Simulation summary

ZrMo2O8 (space group P-3m1), at 1.5 GPa | SCAN+rVV10 | calculated band gap: 3.53 eV
Al3AgFe2 (space group P4/mmm, No. 123) | HSE06 | calculated band gap: 0.00 eV
Co6RhRu3 (space group P3m1, No. 156), +3% [1-100] uniaxial strain | HSE06 | calculated band gap: 0.00 eV
cadmium(II) telluride (space group P4_2/mnm, No. 136), applied [001]–[110] shear of +2.25% | r²SCAN | calculated band gap: 1.26 eV; vs expt.: unstrained CdTe (zincblende, F-43m): band gap 1.43 eV (298 K)
CsRbK2Sr4Bi4 (space group I4mm) | HSE06 | calculated band gap: 1.12 eV
LiAs3O8 (space group C2/m, No. 12) | HSE06 | calculated band gap: 3.17 eV
NiIrSi (space group P4/nmm, No. 129), at 6 gigapascals | r²SCAN+rVV10 | calculated band gap: 0.00 eV
CaMnSb2 (space group P4/nmm), -1.5% biaxial strain in the (001) plane | PBEsol | calculated band gap: 0.00 eV